Within OFR2, Mn2Ag2AsS6 (space group C2/m) (ferromagnetic (100) sheets with alternating magnetization) is found to have a mean density of states in a window of roughly ±0.4 eV centred on E_F of 0.378 states/eV per atom and a highest spin moment of any atom of 2.130 Bohr magnetons. Within r2SCAN, Y6AsBi3Sb2 (space group C2) is found to have a mean density of states in a window of roughly ±0.4 eV centred on E_F of 0.127 states/eV per atom. Within HSE06, La5Si2O12 (space group C2/m) is found to have a mean density of states in a window of roughly ±0.4 eV centred on E_F of 0.331 states/eV per atom. Within LDA, As8Te3 (space group R-3m) (remark: doubtful: the k-mesh, or the interpolation on it, may be too coarse) is found to have a mean density of states in a window of roughly ±0.4 eV centred on E_F of 0.176 states/eV per atom. Within r2SCAN, Ta8Ru3Cu5 (space group P4mm) is found to have a mean density of states in a window of roughly ±0.4 eV centred on E_F of 0.489 states/eV per atom, a modulus of rigidity (Hill average) of 83.35 GPa, a modulus of elasticity (Hill average) of 222.3 GPa, an elastic constant C11 of 370.8 GPa, an elastic constant C12 of 119.7 GPa and an elastic constant C13 of 182.2 GPa. MnSnGe (space group I4mm) (spin spiral, turn angle 90°) was studied in PBEsol, where its mean density of states in a window of roughly ±0.4 eV centred on E_F equals 0.767 states/eV per atom and its highest spin moment of any atom equals 2.395 Bohr magnetons. VMo3S7Se (space group Cm) (under uniaxial strain of -3% in the [001] direction) was studied in r2SCAN, where its mean density of states in a window of roughly ±0.4 eV centred on E_F equals 0.302 states/eV per atom. Within r2SCAN, MnNi10 (space group C2/m) (under uniaxial strain of +2.4% in the [010] direction) is found to have a mean density of states in a window of roughly ±0.4 eV centred on E_F of 0.980 states/eV per atom, a near-E_F spin polarization of -67.37 % and a highest spin moment of any atom of 3.525 Bohr magnetons. CdNi3O4 (space group Pm-3n) was studied in r2SCAN, where its mean density of states in a window of roughly ±0.4 eV centred on E_F equals 0.321 states/eV per atom. NiPdAu2In (space group P3m1) was studied in r2SCAN, where its mean density of states in a window of roughly ±0.4 eV centred on E_F equals 0.609 states/eV per atom. Within HSE06, CrFe2Ni9 (space group P4/mmm) is found to have a mean density of states in a window of roughly ±0.4 eV centred on E_F of 0.225 states/eV per atom, a near-E_F spin polarization of 33.82 % and a highest spin moment of any atom of 3.487 Bohr magnetons. MoMnAs (space group P4/nmm) (under uniaxial strain of +3% in the [100] direction) was studied in PBEsol, where its mean density of states in a window of roughly ±0.4 eV centred on E_F equals 0.731 states/eV per atom, its highest spin moment of any atom equals 2.887 Bohr magnetons, its E_strained − E_unstrained equals 1.927 meV atom⁻¹ and its axial stress under uniaxial loading (tensile positive) equals 1.528 GPa. Rh2Al3In3 (space group Pmc21) (under 6 GPa pressure) was studied in SCAN, where its mean density of states in a window of roughly ±0.4 eV centred on E_F equals 0.330 states/eV per atom. Within r2SCAN, GaBiO2 (space group C2/m) is found to have a mean density of states in a window of roughly ±0.4 eV centred on E_F of 0.113 states/eV per atom. Within PBEsol+D3(BJ), BeCu2PbSe4 (space group Fmm2) is found to have a mean density of states in a window of roughly ±0.4 eV centred on E_F of 0.481 states/eV per atom. In3Ga3PSb5 (space group Pmm2) (-3.6% isotropic strain within the (001) plane) was studied in N12-SX, where its mean density of states in a window of roughly ±0.4 eV centred on E_F equals 0.282 states/eV per atom.